Computed values

S4Se2Ta2V (#8); r2SCAN+rVV10; electron effective mass along [100]: 2.1 m_0; b-axis electron effective mass: 5.6 m_0
InSnVBr6 (P312); r2SCAN+U+rVV10; absolute value of the nuclear quadrupole coupling constant of bromine: 165 MHz; highest nuclear quadrupole resonance frequency of bromine: 86.9 MHz
PdRhV2 (#123); r2SCAN; volume scaling exponent of the magnetic moment: 5.26; incompressibility K: 192 GPa
K3LaO9Te2 (#194); r2SCAN; CBM effective mass: 0.65 m_0
DyOPZn (#166); HSE06 (remark: 4f levels left out); calculated band gap: 1.97 eV
Na4Sc3CrO8 (R-3m); r2SCAN+U; in-plane (ab) hole effective mass: 3.4 m_0; m*h,∥c: 8.5 m_0
C8H17N3O4S2 (#4); r2SCAN+rVV10; hole effective mass along the a axis: 2.3 m_0
GaMn3Nb2 (#5); r2SCAN; elastic constant C44: 93.1 GPa; elastic constant C55: 99.7 GPa; elastic constant C66: 93.4 GPa; elastic constant C15: -1.6 GPa; elastic constant C25: 7.2 GPa; elastic constant C35: -0.3 GPa
FeGeO4Zn (#91); r2SCAN+U; mean Zn Bader volume: 10.8 Å^3; mean Fe Bader volume: 9.2 Å^3; mean Ge Bader volume: 6.2 Å^3; mean O Bader volume: 11.9 Å^3
La6Ag5Zn (Immm); r2SCAN; reflectance at 450 nm: 47 %; reflectance at 550 nm: 54 %; reflectance at 633 nm: 53 %; reflectance at 650 nm: 54 %
SrIrSbO6 (P-31c); r2SCAN; elastic constant C11: 223 GPa; elastic constant C12: 120 GPa; elastic constant C13: 58.4 GPa; elastic constant C33: 102 GPa; elastic constant C44: 40.0 GPa; elastic constant C15: 15.1 GPa
Br5ClHfTl2 (#107); r2SCAN+rVV10 shifted to the HSE06 gap; direct absorption edge (α = 1 μm⁻¹): 4.23 eV; calculated absorption threshold measured from the band-gap energy: 0.17 eV; direct absorption edge (α = 10 μm⁻¹): 4.53 eV; direct absorption coefficient at 589 nm: 0.00 per μm; photovoltaic efficiency limit of a 0.5 μm film from direct optical transitions: 0.0 %